First-principles data

r²SCAN run on D022 niobium trialuminide(001) surface (space group I4/mmm, tetragonal), terminated by 2 Al, with NbAl beneath finished: work function φ = 4.27 eV
r²SCAN run on Hg2P3Cl(11-1) surface (space group C2/c, monoclinic), Hg-terminated, with Cl beneath finished: work function φ = 5.58 eV
r²SCAN run on GdRu2Al10 (space group Cmcm), (111) surface, ending in 0.5 Al (out of 2 Al) over 2 Al, Al and Al finished: work function φ = 4.41 eV
r²SCAN run on Mo2FeB2 (space group P4/mbm), (100) surface, ending in half a plane of Fe over B finished: work function φ = 4.36 eV
r²SCAN run on Zr6FeTe2(21-30) surface (space group P-62m, hexagonal), Zr-terminated, with Zr, Zr, Te, Fe, Zr, half a layer of Zr and Zr beneath finished: work function φ = 3.54 eV
r²SCAN run on NiAuIn2(10-10) surface (space group P-3m1, trigonal), In-terminated, with NiAu beneath finished: work function φ = 4.01 eV
r²SCAN run on enargite-type Cu3SbS4(010) surface, Cu2S2-terminated, with S beneath finished: work function φ = 4.94 eV
r²SCAN run on Y3Si4(010) surface (space group Cmcm, orthorhombic), terminated by half a layer of Si, with Y beneath finished: work function φ = 3.01 eV